When a surface Mo atom (bonded to 10 Mo, and to C of the adsorbate; level with the adsorbate-free surface's top heavy atom; one of 3 alike) beside reacted AlMe2(OiPr) (split into C4H10AlO (on Mo) and CH3 (on Mo)) on bare Mo(110) (coverage 0.89 per nm²) is calculated with RPBE ΔSCF on r2SCAN+rVV10 geometries (remark: its lab check passed, but had no case like this; other products may be lower), the binding energy of the Mo 3d5/2 photoemission line (zero at the Fermi level, calibrated using one measured line) is 227.73 eV and the molybdenum 3d5/2 core-electron binding energy shift (ΔCEBE) from the same level in the substrate is -0.16 eV.